Computed values

CsKPtBi2 in Pmma | r2SCAN+rVV10 | calculated band gap: 0.17 eV
Cs3KTe2 in P-4m2 | HSE06 hybrid DFT | calculated band gap: 2.54 eV
triclinic FrMn(HSO4)(SO4)·2H2O in P1, No. 1 | HSE06 hybrid DFT | calculated band gap: 5.51 eV
triclinic HgNiPaSe3 in P-1, No. 2 | HSE06 hybrid DFT | calculated band gap: 1.17 eV
Y2FeSn2 in C2/m | HSE06 hybrid DFT | calculated band gap: 0.00 eV
monoclinic CsI4Y in C2/c, No. 15 | HSE06 hybrid DFT | calculated band gap: 3.95 eV
La2MgCoTe in P4/mmm | r2SCAN+rVV10 | calculated band gap: 0.00 eV
orthorhombic At2BrTl3 in Immm, No. 71 | HSE06 hybrid DFT | calculated band gap: 2.20 eV
monoclinic Ba2O6PaTl3 in C2/m, No. 12 | HSE06 hybrid DFT | calculated band gap: 2.86 eV
triclinic Ag2Cd3O14P4 in P-1, No. 2 | HSE06 hybrid DFT | calculated band gap: 3.70 eV
trigonal AgH6IrRb2 in P-3m1, No. 164 | HSE06 hybrid DFT | calculated band gap: 4.01 eV
monoclinic Na2O6Pd2Zn in C2/m, No. 12 | HSE06 hybrid DFT | calculated band gap: 3.03 eV
monoclinic AsP3 in Cm, No. 8 | HSE06 hybrid DFT | calculated band gap: 0.44 eV
triclinic Fe3O6Ti in P1, No. 1 | HSE06 hybrid DFT | calculated band gap: 1.41 eV
monoclinic Ba5Cl6O4Si in C2/c, No. 15 | r2SCAN meta-GGA | calculated band gap: 5.36 eV
monoclinic C12H20MnN6O8S2 in C2/m, No. 12 | HSE06 hybrid DFT | calculated band gap: 2.59 eV
CsCuCrF6 in Imma | HSE06 hybrid DFT | calculated band gap: 4.06 eV
Sr2BeGe2O7 in P-421m | r2SCAN meta-GGA | calculated band gap: 4.44 eV
orthorhombic Ag3RbTb2Te5 in Cmcm, No. 63 | HSE06 hybrid DFT (remark: 4f levels left out) | calculated band gap: 1.54 eV
orthorhombic AlCu4Lu in Cmmm, No. 65 | r2SCAN meta-GGA | calculated band gap: 0.00 eV
Na2Ce2US6 in C2/m | HSE06 hybrid DFT | calculated band gap: 2.67 eV
rhombohedral O3RuTl in R-3, No. 148 | HSE06 hybrid DFT | calculated band gap: 0.99 eV
tetragonal FeNi2Pt in I4/mmm, No. 139 | r2SCAN meta-GGA | calculated band gap: 0.00 eV
NaAlSe2 in C2/c | HSE06 hybrid DFT | calculated band gap: 3.35 eV